formula; space group; system; functional; energy relative to the unstrained cell [meV/atom]; mean in-plane stress, positive in tension [GPa]
Cd3Zn3S2Se4; Pm; -0.8% biaxial strain in the (001) plane; PET-MAD-S 1.6 (machine-learned potential); 0.992; -0.815